{"formula": "clean Cu(111)", "case": "1,2-ethanedithiol adsorbed, lateral cell area: 0.88 nm²", "xc": "transition-state theory on rev-vdW-DF2//r2SCAN+rVV10", "remark": "this method missed its lab check on desorption", "Arrhenius activation energy of molecular desorption (250 °C) [eV]": 0.85, "log10 of the rate constant of molecular desorption in s⁻¹ (150 °C)": 7.0, "log10 of the rate constant of molecular desorption in s⁻¹ (250 °C)": 9.0, "log10 of the rate constant of molecular desorption in s⁻¹ (350 °C)": 10.3, "log10 of the rate constant of molecular desorption in s⁻¹ (450 °C)": 11.2}
{"formula": "polar orthorhombic (Pca21) HfO₂ with Gd on 6.25% of the cation sites and Ta on 6.25% of the cation sites", "case": "zero stress, one Hf₂₈Gd₂Ta₂O₆₄ SQS supercell, coherent switching, oxygen moving across the cation planes, Pbcm pathway", "xc": "r2SCAN+rVV10", "mean travel of the anions relative to the cations [Å]": 0.693, "effective charge of an anion over its travel [e]": -2.04}
{"formula": "an isolated pair of neutral Sn and Hf atoms", "case": "lowest electronic state found, relative to the separate atoms", "xc": "scalar-relativistic r2SCAN", "remark": "not checked against measurements", "interaction energy (0.4 Å apart) [eV]": 7992.1, "interaction energy (0.45 Å apart) [eV]": 5498.9, "interaction energy (0.5 Å apart) [eV]": 3891.3, "interaction energy (0.6 Å apart) [eV]": 2104.9, "interaction energy (0.7 Å apart) [eV]": 1203.5, "interaction energy (0.8 Å apart) [eV]": 706.4}
{"formula": "splitting of chemisorbed SiF₂ into adsorbed SiF and a fluorine adatom on Si-terminated C54-type TiSi₂(111)", "xc": "harmonic transition-state theory on RPBE//rev-vdW-DF2", "remark": "the surface itself rearranges", "log10 of the forward rate constant in s⁻¹ (200 °C)": 0.6, "log10 of the forward rate constant in s⁻¹ (300 °C)": 2.6, "log10 of the forward rate constant in s⁻¹ (400 °C)": 4.0, "log10 of the backward rate constant in s⁻¹ (300 °C, per site at unit coverages)": 6.5, "log10 of the reaction probability per collision from the gas (300 °C)": -3.9}
{"formula": "breaking of the silicon-silicon bond in Si(SiH₃)(OH)₂-SiH₃ (a molecular model of silicon) by the F⁻ ion in water", "case": "associative attack at 1 molar etchant, with 3 more water molecules included explicitly", "xc": "LC-ωPBE-D3(BJ)/SMD//B3LYP-D4", "remark": "this method missed its lab check", "Gibbs energy of the reactant complex relative to the separated reactants (25 °C) [kJ/mol]": 21.0, "Gibbs energy of the first transition state relative to the separated reactants (Si-F forms, 25 °C) [kJ/mol]": 47.4, "Gibbs energy of the first intermediate relative to the separated reactants (adduct, 25 °C) [kJ/mol]": 34.9, "Gibbs energy of the second transition state relative to the separated reactants (Si-Si breaks, 25 °C) [kJ/mol]": 67.0, "Gibbs energy of the second intermediate relative to the separated reactants (with the bond broken and a new group on the center, 25 °C) [kJ/mol]": 45.9, "Gibbs energy of the third transition state relative to the separated reactants (H transfer, 25 °C) [kJ/mol]": 45.4}
{"formula": "α-cristobalite SiO₂(101) surface with 4.9 single silanol groups per nm²", "case": "band of the O-H stretch of weakly hydrogen-bonded OH bonded to Si (the higher in wavenumber of 2 such; one mode per cell) at the reacting site before the step Hf-O-H* + HfCl4 → Hf-O-HfCl3* + HCl (earlier: HfCl4 binds at O-H and loses Cl as HCl, then H2O replaces the grafted group's Cl with OH, releasing HCl (three times)), lateral cell size 1.6 nm²", "xc": "DFT (PBEsol)", "mean length of the stretching bonds [Å]": 0.979}
{"formula": "4-layer stack of InSe in AbbA CaaC AbbA BccB stacking", "case": "stacking sequence read from the bottom up, capital letters denote anions", "xc": "DFT (LDA)", "remark": "not checked against measurements", "mean electrostatic potential at layer 2's atoms minus layer 1's (from the bottom) [mV]": 38.6, "mean electrostatic potential at layer 3's atoms minus layer 2's (from the bottom) [mV]": -15.2, "mean electrostatic potential at layer 4's atoms minus layer 3's (from the bottom) [mV]": -34.6}
{"formula": "isolated Y⁰–Hg⁰ atom pair", "case": "lowest-energy electronic state found", "xc": "scalar-relativistic r2SCAN", "energy of the next electron configuration found above the lowest (2.8 Å apart) [eV]": 0.17, "energy of the next electron configuration found above the lowest (3 Å apart) [eV]": 0.17}
{"formula": "isolated H⁰–Ni⁰ atom pair", "case": "pair energy minus the sum of the isolated-atom energies, lowest state found", "xc": "scalar-relativistic Hartree-Fock", "remark": "not checked against measurements", "interaction energy (0.6 Å apart) [eV]": 32.31, "interaction energy (0.7 Å apart) [eV]": 18.66, "interaction energy (0.8 Å apart) [eV]": 11.04, "interaction energy (0.9 Å apart) [eV]": 6.516, "interaction energy (1 Å apart) [eV]": 3.757, "interaction energy (1.1 Å apart) [eV]": 1.931}
{"formula": "gas-phase dissociative ionization e⁻ + MoO(NMe2)2 → Mo(NMe2)2 + O⁺ + 2 e⁻", "xc": "B2GP-PLYP-D3(BJ)//ωB97X-D3(BJ)", "remark": "not checked against measurements", "thermochemical threshold energy at 0 K [eV]": 20.73}
{"formula": "TaN", "sg": "P-6m2", "case": "free-standing 1.78 nm thick (10-10) film, 14 atomic layers, unlike faces with the top one Ta-terminated, 300 K, current along [0001], by projection on atomic spheres", "xc": "DFT (r2SCAN)", "share of the ballistic conductance (layer 13 from the top, Ta) [%]": 9.7, "share of the ballistic conductance (layer 14 from the top, N) [%]": 6.0}
{"formula": "W on Hf's site near the interface of amorphous HfO2 on amorphous InGa3Zn2O8", "case": "0.6 Å into the amorphous HfO2 from interface 2, at a site bonded to 6 O", "xc": "hybrid DFT (HSE06)", "remark": "one site in one model; this method missed its lab check", "isotropic W-183 hyperfine coupling of the atom with the most spin (charge state 0) [MHz]": -111.1}
{"formula": "wurtzite AlN with Zr on 6.25% of the cation sites and compensating vacancies on 2.08% of the cation sites", "case": "(0001) film at +1% biaxial strain, one quasi-random Al44Zr3N48 cell", "xc": "DFT (PBEsol)", "remark": "the same calculation in r2SCAN+rVV10 missed its lab check", "electromechanical coupling kt² [%]": 15.9}
{"formula": "180°-twisted SnS₂ bilayer with AbC AcB stacking", "case": "2 GPa pressure applied perpendicular to the layers, first letter is the lowest site, anion sites in capitals", "xc": "rev-vdW-DF2", "remark": "not checked against measurements; sensitive to the choice of valence shells", "interlayer spacing between the facing atomic planes [Å]": 2.660}
{"formula": "amorphous WO₃ with 4.1 × 10¹⁴ OH/cm² (model of W native oxide)", "case": "full inhibitor layer of butylphosphonic acid (bound by BuPO3H2 + OH* → PC4H10O3* + H2O), surface cell area 1.46 nm², 1.4 molecules nm⁻²", "xc": "r2SCAN+rVV10", "remark": "one more molecule would fit; one patch of a glass that a learned potential made", "highest occupied level of the slab (relative to vacuum) [eV]": -7.62, "lowest unoccupied level of the slab (relative to vacuum) [eV]": -4.85}
{"formula": "dissociative electron ionisation of an isolated CoF(CO) molecule into CoF⁺, neutral CO and 2 outgoing electrons", "xc": "CCSD(T)//ωB97X-D3(BJ)", "remark": "not checked against measurements; a large triples correction", "thermochemical threshold energy at 0 K [eV]": 10.63}
{"formula": "gaseous SiHMe3", "xc": "PBE0-D3(BJ)", "Si-H distance (centre to ligand) [Å]": 1.493, "Si-C distance (centre to ligand) [Å]": 1.873, "intrinsic atomic orbital charge on the central Si [e]": 1.03, "Bader charge on the central Si [e]": 2.81}
{"formula": "B₄Rh₅Sr₂", "sg": "Fmmm", "case": "r2SCAN-optimized geometry with lattice parameters a < b < c", "xc": "DFT (r2SCAN)", "ballistic conductance per area (across the (001) plane) [×10¹⁵ S/m²]": 0.372, "ballistic conductance per area (across the (100) plane) [×10¹⁵ S/m²]": 0.404, "ballistic conductance per area (across the (010) plane) [×10¹⁵ S/m²]": 0.355, "ballistic conductance per area (across the (110) plane) [×10¹⁵ S/m²]": 0.403, "ballistic conductance per area (across the (101) plane) [×10¹⁵ S/m²]": 0.397, "ballistic conductance per area (across the (011) plane) [×10¹⁵ S/m²]": 0.387}
{"formula": "NH₂/NH-terminated amorphous Si₃N₄ (4.3 NH₂/nm², 4.3 NH/nm²)", "case": "reaction Ru(tmm)(CO)3 → Ru(tmm)(CO)2* + CO (Ru(tmm)(CO)3 = tricarbonyl(trimethylenemethane)ruthenium) at a full inhibitor layer of benzenethiol (bound by PhSH + NH2* → C6H5S* + NH3; 3.4 per nm²), 1.16 nm² slab cell, gas phase at 10 Pa", "xc": "transition-state theory on optB88-vdW//r2SCAN+rVV10", "remark": "not checked against measurements; a higher saddle may lie on the way; from a constrained structure, not a true saddle; its edge-sharing tetrahedra may be unusually reactive; one patch of a glass that a learned potential made; the slab has a lower form; with estimated vibrations", "Arrhenius activation energy of the reaction from the adsorbed state (250 °C) [eV]": 2.95, "log10 of the rate constant of the reaction from the adsorbed state in s⁻¹ (250 °C)": -14.9, "log10 of the reverse rate constant in s⁻¹ (250 °C)": 11.5, "log10 of the reaction probability per collision (250 °C)": -27.4}
{"formula": "transition state of the gas-phase reaction MoOF4 + SiH3NHSiH3 → Mo(N(SiH3)2)(OH)F4", "case": "singlet path; second reactant: a molecular model of an imide bridge; surface modeled: silicon nitride", "xc": "ωB97X-D3(BJ)", "magnitude of the imaginary frequency [cm-1]": 1129, "total Hirshfeld charge on the first reactant's atoms [e]": 0.05}
{"formula": "baddeleyite (zirconia)", "case": "aluminum replacing zirconium (AlZr), μ_tot(q = 0) = 1 μB, μ_tot(q = -1) = 0 μB", "xc": "hybrid DFT (HSE06)", "remark": "the same atoms are lower as another defect", "transition level above valence band (0/-1) [eV]": 0.95, "transition level below conduction band (0/-1) [eV]": 4.34}
{"formula": "cyclo-CH₂CH₂CH₂CHCH adsorption structure on Ni(111)", "xc": "rev-vdW-DF2", "zero-point energy change on adsorption [eV]": -0.04, "net Bader charge on the adsorbate [e]": -0.16, "work function change on adsorption (one adsorbate per 0.85 nm²) [eV]": -1.07, "highest harmonic wavenumber of the adsorbate [cm-1]": 2998}
{"formula": "amorphous HfO₂ film surface with an areal OH density of 6.7/nm²", "case": "reaction O-H* + Hf(MeCp)2Me(OMe) → O-Hf(MeCp)2Me* + MeOH (Hf(MeCp)2Me(OMe) = methoxo(methyl)bis(methylcyclopentadienyl)hafnium) at a full inhibitor layer of acetylacetone (enol) (bound by Hacac + OH* → C5H7O2* + H2O; 3.3 per nm²), less one molecule per cell,, 1.19 nm² slab cell, gas phase at 10 Pa", "xc": "transition-state theory on r2SCAN+rVV10", "remark": "not checked against measurements; a spectator ligand has slipped on or left its metal; one patch of a glass that a learned potential made; with estimated vibrations", "log10 of the prefactor of the reaction from the adsorbed state in s⁻¹ (250 °C)": 10.8, "log10 of the rate constant of the reaction from the adsorbed state in s⁻¹ (250 °C)": -10.7}
{"formula": "B3-type GaN with cation-site occupancies of 4.17% Mg and 2.08% Nb", "case": "fully relaxed, single Ga₄₅Mg₂NbN₄₈ SQS", "xc": "HSE06 on r2SCAN+rVV10 geometries", "remark": "not checked against measurements", "highest filled level relative to the wurtzite phase's (aligned at the anions) [eV]": 0.24, "lowest empty level relative to the wurtzite phase's (aligned at the anions) [eV]": -0.21}